Calculated properties

Calculations on monoclinic AuZn$_{2}$Bi in P2$_{1}$/m, no. 11 with r2SCAN+rVV10 yield a density of 10.87 g/cm³, an energy above competing phases of 23 meV/atom, a cohesive energy of 2.56 eV/atom and a states at Fermi level of 0.22 per eV per atom.